According to a mean-field microkinetic model on RPBE//rev-vdW-DF2 (worse than guessing on published processes), thermal ALD of NiSi on Ni/Si-terminated NiSi(010) (axes b < a < c) from Ni(acac)2, then SiCl4, then H2 (doses: 10 Pa for 2 s then 100 Pa for 10 s then 100 Pa for 10 s, with 5 s purges, acac: acetylacetonate) (remark: this model missed its lab check; may include a sideways shift of the top layer, which this method favours; the precursor already loosens a ligand as it lands; the model has no sink for the precursor's carbon, so any that stays limits growth; saturation is unsure, as dense layers rebuild the surface; no growth of NiSi, with solid SiO2 favoured; that may be false, as this functional puts deposition too far uphill; not yet steady) has a net areal density of Ni atoms added per cycle at 400 °C of 0.021 atoms/nm² and a net areal density of Si atoms added per cycle at 400 °C of 0.0059 atoms/nm².